Computed values

Q: What does ωB97X-D3(BJ) give for gas-phase abstraction from Al(CH3)2Cl by OH to form Al(CH2)(CH3)Cl and H2O?
A: The ΔS_rxn at 298 K and 1 bar is 4.5 J/(mol K) and the ΣZPE(products) − ΣZPE(reactants) is 1.0 kJ/mol.